{"compound": "B interface diffusion at the Cu(111) ∥ Ru(0001) CSL interface", "system": "matched at 13:12 surface cells, rotated by 16.1°, Ru strained by -2.7% and -2.7%", "method": "r2SCAN", "remark": "this method missed its lab check; an idealized interface", "energy penalty for substitutional occupancy by B relative to its most stable state there [eV]": 0.32, "ΔE(B_i) relative to the most stable B state there [eV]": 0.00}